First-principles data

Compound  Symmetry  Functional  Result
Mg2As2O7  P21/c  HSE  calculated minimum direct band gap 5.05 eV; calculated band gap with SOC 4.95 eV
Cu2ThUN2Se2  Pmma  HSE  calculated minimum direct band gap 1.78 eV; mass per unit volume 9.18 g/cm^3; E_compound − E_competing phases -22 meV atom⁻¹
CrSe3Tl3  P21/m  r²SCAN+rVV10  bulk modulus K 30 GPa
O6RbW2  Cmmm  r²SCAN  bulk modulus K 107 GPa